DFT results

Compound, Symmetry, System, Theory, Result
rhombohedral ordered Mg2Sn0.5Ge0.5, No. 166, -, DFT (r2SCAN), "electrons per atom (filled shells, Ge 4p) 4.6; band centre from the valence band top (filled shells, Ge 4p) -2.63 eV"
monoclinic Ag2F8Sb, No. 12, -, r²SCAN+rVV10, magnetisation 0.075 T; spin polarisation at Fermi level -100 %
BiNbO4, C2/c, -, DFT (r2SCAN), electron mass (along c) 0.61 m_e; electron mass (normal to the bc plane) 2.3 m_e; electron mass (along b) 14 m_e
orthorhombic C3H3O2Br, No. 36, -, r²SCAN+rVV10 shifted to the HSE06 gap, refractive index at long wavelengths 1.83; electronic permittivity 3.35; refractive index at 589 nm 1.89; birefringence at long wavelengths 0.532; birefringence at 589 nm 0.631; Abbe number 16
Nb2VRu3, Pmma, 99Ru Mössbauer spectrum, DFT (r2SCAN), mean isomer shift against Ru metal 0.05 mm/s
Na3PbIn3I8, R-3m, -, r²SCAN+rVV10, "electrons per atom (filled shells, I 5p) 5.4; band centre from the valence band top (filled shells, I 5p) -2.24 eV"
monoclinic GeS2SeY4, No. 10, -, DFT (r2SCAN), wavelength (dip in reflectance) 700 nm; reflectance (dip in reflectance) 24 %
monoclinic thulium disilicate, No. 12, -, r²SCAN shifted to the HSE06 gap, refractive index at long wavelengths 1.70; electronic permittivity 2.90; refractive index at 589 nm 1.72; birefringence at long wavelengths 0.048; birefringence at 589 nm 0.050; Abbe number 69